Calculated properties

At the r2SCAN on HSE06 geometries level, Mg-site Ga adjacent to Mg-site Na in MgO (space group Fm-3m, no. 225) (charge -1, spin 1/2, about C2v symmetry, nucleus: O with 4 Mg at 2.02 to 2.12 Å, 1 Ga at 2.09 Å and 1 Na at 2.23 Å, 2.09 Å from the atom with the most spin, mean of 2 alike) (remark: this charge is never the stable one; in a test radical the isotropic part was over 25% off the all-electron value) shows a Fermi contact hyperfine coupling a_iso of ¹⁷O of -113 MHz and a uniaxial hyperfine constant b of the oxygen-17 nucleus (A∥ = a + 2b) of -10.5 MHz.
According to DFT-r2SCAN, V_Si near the interface in SiO2/4H-SiC model 3, with SiO2 on both polar faces (5.8 Å into the 4H-SiC from interface 1, the Si face, (0001), of 4H-SiC against SiO2, at a site bonded to 4 C, Fermi level at the VBM of 4H-SiC, against Si) (remark: one site in one model; the defect moves or rebonds away from this site; not checked against measurements) has a defect formation energy E_f for q = +2 of 4.53 eV and a defect formation energy E_f for q = 0 of 7.15 eV.
According to DFT-PBEsol, the band of the antisymmetric Hf-O stretch of OH bonded to two Hf (mixed with the Hf-O stretch of O bonded to two Hf; the lower in wavenumber of 2 such; 2 modes per cell) at the reacting site after the step O-HfCl3* + H2O → O-HfCl2(OH)* + HCl (earlier: HfCl4 binds at O-H and loses Cl as HCl) on amorphous HfO2 surface model (OH coverage = 6.7 nm⁻²) (1.2 nm² cell) (remark: one small patch, and a learned potential made the glass; the product may have lower forms) has an average bond length for the stretching mode of 2.152 angstrom.
According to PBEsol (partly with r2SCAN force constants) + T-matrix and Boltzmann transport, a substitutional I dopant in diamond cubic Si (space group Fd-3m, no. 227) (charge +2, 1 unpaired electron, no free-carrier scattering, 1e20 defects/cm³) (remark: the same calculation in r2SCAN missed its lab check on dopants that give free carriers; leaves out scattering by the defect's spin or reorientation; from a small supercell, whose images affect the defect strongly) has a phonon thermal conductivity at 300 K with the defect's mass mismatch but unchanged force constants of 62.7 W/(m K) and a lattice thermal conductivity at 300 K with defect scattering from force-constant changes only of 61.9 W/(m K).
According to DFT-r2SCAN, Ta migration by the vacancy mechanism in Ni2Al3 (space group P-3m1) (on Al's site, paired with a vacancy of Al) (remark: this method missed its lab check) has a diffusion activation energy at constant vacancy concentration of 0.64 eV.
At the LC-ωPBE-D3(BJ)/SMD//B3LYP-D4 level, the breaking of the Hf-O bond in a cluster model of HfO2, Hf(OH)3-OHf(OH)3, on reaction with HF2⁻ in the aqueous phase (3 further explicit waters, etchant at 1 mol/L, a path on which the metal first binds the new group) (remark: this method missed its lab check; the change with temperature is unreliable; the metal has fewer neighbors than in many solids, so may react far more easily than its film; the metal may hold too few waters; ωB97M-V's barriers on metals are below measured ones; forms with a further bridge, which can be much lower, were left out) shows a log10 of the Eyring rate constant per bond (s⁻¹) at 80 °C and 1 M etchant of 3.6.
According to DFT-PBEsol, the band of the antisymmetric C-H stretch of CH2 bonded to C and three Ru (one mode per cell) at the reacting site after the step ZnEt2 → ZnEt* + Et* on bare Ru(0001) (1.0 nm² cell) (remark: not checked against measurements; the product may have lower forms) has an integrated IR absorption intensity per cell, polarised along the surface normal of 0.1 km/mol.
According to LDA on r2SCAN+rVV10 geometries, (0001)-oriented wurtzite Al0.86B0.14N between shorted (111)-oriented platinum electrodes (8 cation planes thick, ordered alloy with zigzag chains of the rarer cation, fcc Pt strained to fit the film, abrupt single-domain model) (remark: not checked against measurements; an electrode reconstructed) has an out-of-plane E-field in the film (negative if depolarizing) of -0.4 MV/cm.
At the r2SCAN+rVV10 level, the reaction Hf-O + HCl → Hf-Cl + H-O of one molecule with one Hf-O bond in a-Hf2Si2O5N2 (at one 2.02 Å bond picked for a low transition state, with the attacked Hf bonded to 3 O and 2 N, and the leaving O to 1 Si and 1 Hf at an angle of 104° to the bond) (remark: this method missed its lab check on reaction energies; a learned potential made the glass; the search is unsure in glasses with a metal; the attacked bond doesn't fully break) shows a reaction energy relative to the gas-phase molecule and the pristine glass (negative = exothermic) of 0.00 eV.
At the HSE06-D3(BJ)//r2SCAN+rVV10 level, the reaction O-H* + O-AlCl2* → (O)2AlCl* + HCl (later ligand exchange; following O-H* + AlCl3 → O-AlCl2* + HCl; the grafted Al is bonded to one O and two OH of the surface) on amorphous Ta2O5 with 4.7 OH per nm² (1.27 nm² cell) (remark: r2SCAN+rVV10 missed its lab check on barriers; one patch of a glass that a learned potential made) shows an activation energy Ea of 1.14 eV, a reverse reaction barrier relative to the adsorbed product state of 0.01 eV and an effective energy barrier including the desorption step (largest climb from any state to any later state) of 1.47 eV.
According to HSE06 on r2SCAN geometries, substitutional Mg on the Si site at the Si-core vacancy-type Frank partial in SiC (space group P63mc, no. 186) (4H polytype, Burgers vector 1/4[0001], line along ⟨11-20⟩, fault plane (0001), lowest core structure found, one defect per 12.3 Å of line) (remark: the same calculation in r2SCAN missed its lab check in Si; the clean core has a lower form, which was corrected for; the core shifts or is rebuilt, so it depends on the defects' spacing) has a binding energy to the dislocation (positive = attractive) at a Fermi level 0.59 eV above the VBM of 4.78 eV and a binding energy to the dislocation (positive = attractive) at a Fermi level 2.27 eV above the VBM of 2.18 eV.
According to r2SCAN+rVV10, the etch step (*N)2(*NH)SiF + H2O(g) → (*N)2SiF(OH)···*NH2 (H2O adding across the Si-N back bond (to *NH)) on non-crystalline Si3N4 with surface concentrations [NH2] = 4.3 nm⁻² and [NH] = 4.3 nm⁻² (at the Si that starts bonded to F at 1.61, N at 1.70, N at 1.78 and N at 1.82 Å, 1.16 nm² cell) (remark: this method missed its lab check on barriers; its edge-sharing tetrahedra may be unusually reactive; one patch of a glass that a learned potential made; one site of one small amorphous model; the surface is metastable, as it has a lower form) has an E(TS) − E(adsorbed reactants) of 2.25 eV and a barrier height relative to the separated reactants of 1.54 eV.
According to HSE06-D3//r2SCAN+rVV10, Ta(NtBu)(NEt2)3 adsorbed on hydroxylated rutile SnO2(110), with 4.7 terminal OH and 4.7 bridging OH per nm² (coverage 0.58 per nm², intact) (remark: not checked against measurements; the gap nearly closes, so it's sensitive to the cell and method; depends on the slab's thickness; at best metastable, as a reacted form is lower in r2SCAN+rVV10) has an adsorption energy (negative if bound) of -1.22 eV.
At the PBE0-D3(BJ) on r2SCAN+rVV10 geometries level, the reaction Si-O + HCl → Si-Cl + H-O of one molecule with one Si-O bond in a-HfSiO4 (at one 1.57 Å bond picked for a low transition state, with the attacked Si bonded to 4 O, and the leaving O to 1 Si and 1 Hf at an angle of 163° to the bond) (remark: the same calculation in r2SCAN+rVV10 missed its lab check on reaction energies; a learned potential made the glass; other bonds change too; the search is unsure in glasses with a metal; the molecule splits at another bond first; the attacked bond doesn't fully break) shows a reaction energy relative to the gas-phase molecule and the pristine glass (negative = exothermic) of 0.63 eV.
According to r2SCAN+rVV10 + harmonic transition-state theory on rescaled r2SCAN geometries and vibrations, Ar_i diffusion in Mo3Al (space group Pm-3n, no. 223) (remark: not checked against measurements; most of the impurity would be trapped at vacancies, so a measured diffusivity would be lower) has a log₁₀ D (D in m²/s) at 100 °C of -11.9, a log₁₀ D (D in m²/s) at 400 °C of -9.7, a log₁₀ D (D in m²/s) at 800 °C of -8.6, an activation energy for diffusion from the Arrhenius slope at 400 °C of 0.38 eV and a log10 D0 (D0 in m²/s, T = 400 °C) of -6.8.
At the HISS level, W on Hf's site next to interstitial H in HfZrO4 (space group Pc) (net spin 1 μB at charge +2 and 2 μB at charge +1, in a metastable form at charge +1) (remark: the pair isn't bound at some charges; this method missed its lab check) shows a transition level ε(2+/+) measured from the VBM of 3.73 eV and a transition level ε(2+/+) measured down from the CBM of 2.77 eV.
According to ωB97M-V//r2SCAN+rVV10, W(CO)6 adsorbed on germanium (100)-(2×1) with one OH and one H on every dimer, the OH groups lined up on the same side of the row (coverage 0.78 per nm², intact) (remark: not checked against measurements) has an adsorption energy (negative if bound) of -0.64 eV.
According to DFT-HSE06, O-site Te in sapphire (Al2O3) (net spin 1 μB at charge +1 and 0 μB at charge 0) (remark: such energies were too low in their lab check) has a photon energy of vertical emission on electron capture at charge +1, if radiative of 3.03 eV, a vertical defect-to-conduction-band transition energy, initial charge 0 of 5.72 eV, an Eem for hole capture at q = 0 (vertical, if radiative) of 2.40 eV and an optical ionization energy (vertical) for hole detrapping from charge +1 of 5.08 eV.
At the DFT-r2SCAN level, P-site O adjacent to P on the In site in zinc-blende InP (space group F-43m, no. 216) (charge +3, C3v symmetry, atom: the defect's O, with 1 P as neighbours) shows a highest local vibrational mode (LVM) frequency with only this atom allowed to move of 877 cm-1, a ν̃_E (intermediate-stiffness axis, all other atoms fixed) of 224 cm-1 and a lowest vibrational wavenumber from the single-atom partial Hessian (all other atoms frozen) of 224 cm-1.
At the DFT-r2SCAN level, Si-substituted AlP (F-43m, 3.12% Si occupancy on the Al site, 7.6×10²⁰ cm⁻³) (periodic array of neutral dopants, at the undoped r2SCAN lattice, no spin-orbit coupling) (remark: not checked against measurements) shows a free-electron count per dopant of 1.
At the rev-vdW-DF2 level, C on the Si site at the coincidence interface between the (110) face of tetragonal MoSi2 and two graphene layers (one solute atom per 0.71 nm², matched at 4:13 surface cells, rotated by 13.9°, graphene strained by 2.1% and 1.8%) (remark: not checked against measurements; an idealized interface, with no sites tried inside the graphene) shows an impurity segregation energy at the most favourable site with respect to a substitutional lattice site in bulk MoSi2 (negative = exothermic) of -1.41 eV.
According to DFT-PBEsol, a 2-atom Zn cluster on bare θ-TaN(0001), ending in Ta (lowest form found, unreacted with the surface) (remark: the same calculation in r2SCAN+rVV10 missed its lab check) has a binding energy per atom relative to isolated adatoms (positive = bound) of -0.02 eV, an E_(N−1) + E1 − EN (adsorbed clusters and isolated adatom) of -0.05 eV, an E/atom above the bulk metal of -0.46 eV and a cohesive energy per atom of the adsorbed cluster, including its bonding to the surface, vs. free atoms (positive = bound) of 2.05 eV.
At the transition-state theory on rev-vdW-DF2 with r2SCAN+rVV10's prefactor level, a single Cr adatom on bare AlN(10-10) (remark: the same calculation in r2SCAN+rVV10 missed its lab check on barriers; assumes that the spin changes freely along the path) shows a surface-diffusion hop rate per path, second-lowest-barrier direction, 25 °C of 1.3e-07 s⁻¹, a surface-diffusion hop rate per path, second-lowest-barrier direction, 100 °C of 0.0013 s⁻¹, a surface-diffusion hop rate per path, second-lowest-barrier direction, 250 °C of 45 s⁻¹ and a surface-diffusion hop rate per path, second-lowest-barrier direction, 400 °C of 15000 s⁻¹.
At the binary-encounter-Bethe (BEB) theory on G0W0 levels//ωB97X-D3(BJ) level, gaseous HfF(NH3) (name: amminefluorohafnium) (remark: not checked against measurements) shows a 8 eV total electron ionisation (EI) cross-section of 1.90 Å², a 10 eV total electron ionisation (EI) cross-section of 3.48 Å², a 12 eV total electron ionisation (EI) cross-section of 4.67 Å², a 15 eV total electron ionisation (EI) cross-section of 6.05 Å², a 20 eV total electron ionisation (EI) cross-section of 7.96 Å² and a 30 eV total electron ionisation (EI) cross-section of 10.2 Å².